Calculated properties

According to PBEsol on HSE06 geometries, a substitutional Al impurity at the Hf site (Al(Hf)) in polar orthorhombic HfO₂ (space group #29) (charge +1, spin 1, about C1 symmetry, nucleus: O with 1 Al at 1.94 Å and 3 Hf at 2.14 to 2.39 Å, 2.68 Å from the atom with the most spin) (remark: a lower, rearranged state exists; the electron may be partly the host's own) has a ¹⁷O Fermi contact term of -1.08 MHz, an anisotropic ¹⁷O hyperfine coupling constant b (A∥ = a + 2b) of -4.18 MHz and a local spin population from Voronoi analysis of 0.053 electrons.
According to PBEsol on HSE06 geometries, P on Al's site in alpha-Al2O3 (space group R-3c) (charge -3, spin 1/2, about C1 symmetry, nucleus: O with 3 Al at 1.82 to 1.87 Å and 1 P at 1.87 Å, 1.87 Å from the atom with the most spin) (remark: this charge is never the stable one) has a ¹⁷O Fermi contact term of -43.3 MHz, an anisotropic ¹⁷O hyperfine coupling constant b (A∥ = a + 2b) of -10.7 MHz, a ¹⁷O quadrupole coupling constant of 1.48 MHz and a local spin population from Voronoi analysis of 0.075 electrons.